## Lu4NO3 [Pm-3m]
OFR2 results
electronic density of states near the Fermi level (within about 0.2 eV): 0.279 states/eV per atom

## PdAl2 [Fm-3m]
TM results
electronic density of states near the Fermi level (within about 0.2 eV): 0.386 states/eV per atom
average Fermi velocity: 10.54 10⁵ m/s

## CaMg2Ni2 [I4/mmm]
HSE06 results
electronic density of states near the Fermi level (within about 0.2 eV): 0.341 states/eV per atom

## tulameenite (FePt2Cu)
PBEsol+SOC results
electronic density of states near the Fermi level (within about 0.2 eV): 0.673 states/eV per atom
max. atomic spin moment ms: 2.948 Bohr magnetons
magnitude of the largest atomic orbital magnetic moment: 0.066 Bohr magnetons

## Tl2Ga2AlAs5 [R3m], on the lattice of Tl2Ga2AlSb5
r2SCAN+SOC results
electronic density of states near the Fermi level (within about 0.2 eV): 0.048 states/eV per atom

## Nb2GaC [R-3m]
WC results
electronic density of states near the Fermi level (within about 0.2 eV): 0.439 states/eV per atom
average Fermi velocity: 4.883 10⁵ m/s
ΔE relative to R3m: 74.89 meV per atom

## VIrGa [I4mm]
r2SCAN results
electronic density of states near the Fermi level (within about 0.2 eV): 0.715 states/eV per atom
average Fermi velocity: 3.197 10⁵ m/s
Drude ħω_p (rms average over x, y and z): 4.260 eV
free-carrier plasma energy in the ab plane: 3.622 eV
bare c-axis plasma frequency ωp,c: 5.310 eV
direction-averaged ρλ: 10.99 10⁻¹⁶ Ω m²

## Ta6O [C2/m], at 20 GPa
HSE06 results
electronic density of states near the Fermi level (within about 0.2 eV): 0.387 states/eV per atom

## PtNiSi [P3m1], +3.6% uniaxial strain along [1-100]
r2SCAN results
electronic density of states near the Fermi level (within about 0.2 eV): 0.388 states/eV per atom
Drude ħω_p (rms average over x, y and z): 5.363 eV
direction-averaged ρλ: 11.31 10⁻¹⁶ Ω m²
energy difference ΔE with respect to the unstrained lattice: 9.473 meV per atom
uniaxial stress (tension positive): 6.090 GPa

## InAl3AsBi3 [R3m]
PBEsol+D3(BJ) results
electronic density of states near the Fermi level (within about 0.2 eV): 0.075 states/eV per atom

## PbTe2 [I4/mcm]
r2SCAN results
electronic density of states near the Fermi level (within about 0.2 eV): 0.057 states/eV per atom

## Al5Ga [Cmmm], on the lattice of Al5Si
PBEsol results
electronic density of states near the Fermi level (within about 0.2 eV): 0.383 states/eV per atom